Simulation summary

At the DFT-HSE06 level, Zr on the Al site (Zr_{Al}) (4-fold site) in brownmillerite Al₂Ca₂O₅ (substituted fraction x = 1/8) shows a calculated max. energy gap near EF of 3.003 eV, a calculated E_gap (HOMO-LUMO) of 1.393 eV, a total magnetic moment per cell of 1 μ_B and a max. atomic spin moment ms of 0.380 μ_B.
At the DFT-r2SCAN level, Sb on the Si site (Sb_{Si}) in UBaSi₂O₈ in Cmcm (substituted fraction x = 1/4) shows an energy of substitution of 6.5 eV.
According to DFT-r2SCAN, Ni on the Zn site (Ni_{Zn}) in stannite-type ZnCu₂SiTe₄ (substituted fraction x = 1/4) has a unit cell dimension a of 5.963 Å, a lattice parameter c of 11.82 Å, an avg. dopant–NN distance (4 neighbors) of 2.537 Å and a relative change in mean atomic volume of -1.201 %.
According to DFT-PBEsol, Cl substituting for Te (site 1 of 3) in TiSn3S4Te4 in Cm (1 in 8) has an energy of substitution of -1.5 eV.